Calculated properties

amorphous InGaZnO4 of low density (5.53 g/cm³), O atom (bonded to 1 In and 3 Zn; 2.82 Å from the defect) at interstitial H (charge +1; as a hydroxyl; nearest metals Zn at 2.4 Å, Zn at 2.4 Å, Zn at 2.4 Å, Ga at 2.4 Å and In at 2.7 Å)
functional: HSE06 on r²SCAN geometries
remark: such values missed their lab check; a learned potential made the glass
quadrupole coupling C_Q of ¹⁷O: 3.70 MHz